1. MnB4 (Pnnm): PBEsol net magnetic moment μ 0.1 μB/atom
2. Ag₃AuS₂ (Ibam, orthorhombic), (010) face, 12.7 Å film: HSE12+SOC calculated minimum direct band gap 2.660 eV
3. ScZrZn2 (P4/mmm): r²SCAN V/N 18 Å3/atom
4. Ca4PtAu (P4/mmm), (101) surface, 8.1 Å film: PBEsol surface energy σ 0.5 J m-2
5. Hf₃ZrSe₅Te₃ (P1, triclinic), titanium substitutional on hafnium (Ti_Hf) (next to 4 Se and 2 Te), 1 in 6: LDA (remark: doubtful: it includes the strain energy of another functional's geometry) ΔE_sub 0.5 eV
6. Mo2V2S7Se (P3m1), neutral Mo vacancy (site 2 of 2), 36-atom cell: HISS total magnetization of the cell 6 Bohr magnetons, largest single-site spin moment (m_max) 1.212 Bohr magnetons
7. CmAs (Fm-3m), (001) surface, 8.7 Å film: PBEsol calculated bandgap 0.0 eV
8. RhSeSO₈ (Cm, monoclinic): r2SCAN+D3(BJ) (remark: doubtful: it includes the strain energy of another functional's geometry) energy relative to the composition-weighted average of RhS₂O₈ and RhSe₂O₈ in their C2/m forms 3.073 meV per atom
9. K₃Au₃As₂ (R3̄m, rhombohedral): PET-OMat-S (machine-learned potential) Hill shear modulus 5.20 GPa, Young's modulus E in the Hill approximation 14.32 GPa, c11 25.86 GPa, c12 8.59 GPa, c13 19.34 GPa, c33 49.61 GPa
10. Rh2O3(II)-type gallium(III) oxide, (010) face, 10.0 Å film: PBEsol E_vac − E_CBM 5.7 eV; vs experiment: Ga2O3 (C2/m): electron affinity 4 eV (approximate)
11. Cs₂Cu₃SnF₁₂ (R3̄m, rhombohedral), neutral copper-site vacancy (V_Cu), 36-atom cell, from the pure elements: PET-OMat-S (machine-learned potential) (remark: not the ground state) ΔEf 3.1 eV
12. SrCuGaN (P4/nmm), (100) surface, 3.7 Å film: PBEsol work function φ 2.5 eV